First-principles data

hybrid DFT (HSE06) predicts that V4O3F9 (space group P1) has a calculated least direct gap of 3.07 eV. hybrid DFT (HSE06) predicts that the indium uranium iodide InUI6 (space group R-3, rhombohedral) has a calculated least direct gap of 1.09 eV. hybrid DFT (HSE06) predicts that Rb3Ho(PO4)2 (space group P-3m1) (remark: 4f levels left out) has a calculated least direct gap of 6.70 eV. DFT (r2SCAN) predicts that EuLuCuS3 (space group Cmcm) has a calculated least direct gap of 0.22 eV. hybrid DFT (HSE06) gives the potassium iron arsenide KFeAs (space group P4/nmm, tetragonal) a calculated least direct gap of 1.41 eV. hybrid DFT (HSE06) predicts that Gd2Zn(SO4)2(TeO3)2 (space group P-1, triclinic) has a calculated least direct gap of 5.93 eV and a calculated band gap with spin-orbit coupling of 5.64 eV. hybrid DFT (HSE06) predicts that tavorite LiMn(PO4)(OH) has a calculated least direct gap of 2.63 eV. hybrid DFT (HSE06) predicts that SrCaAuP (space group F-43m) has a calculated least direct gap of 0.99 eV, a calculated band gap with spin-orbit coupling of 0.71 eV and a calculated least direct gap with spin-orbit coupling of 0.71 eV.